Calculated properties

We ran GGA-PBEsol on Os4Li3Si3 in C2/m, no. 12 and found that its mean distance d_avg of the 12 nearest atoms from the Li site is 2.602 Å.
When Li3TaNb2O9 in Cm, no. 8 is calculated with GGA-PBEsol, the mean distance d_avg of the 12 nearest atoms from the Li site is 2.738 Å.